Computed values

At the r²SCAN level, Ir4Cd3Si in Fmmm, no. 69 shows an atomic volume of 15.6 Å3/atom.
At the PET-OMAD-S (machine-learned potential) level, NbZnGa in P4/nmm shows a GH of 39.00 GPa, a polycrystalline Young's modulus (Hill) of 106.7 GPa, a c11 of 221.6 GPa, a c12 of 123.3 GPa, a c13 of 69.31 GPa and a c33 of 249.0 GPa.